DFT results

crystal	space group	case	method	remark	result
Ni<sub>2</sub>CuAl<sub>3</sub>	Pm	-	PW91	doubtful: it includes the strain energy of another functional's geometry	energy of formation -0.26 eV per atom
Ba<sub>3</sub>ZrTi<sub>2</sub>O<sub>9</sub>	Amm2	+1% biaxial strain in the (100) plane	GGA-PBE	-	volume 14.4 Å³ per atom
In<sub>2</sub>GaAl<sub>3</sub>Sb<sub>6</sub>	Cm	-	GGA-PBE	doubtful: the gap is so narrow that the bands may be inverted	mean electron mass 0.02 electron masses
AuCu I	-	-	rev-vdW-DF2	without LO-TO splitting	top optical phonon 204 cm⁻¹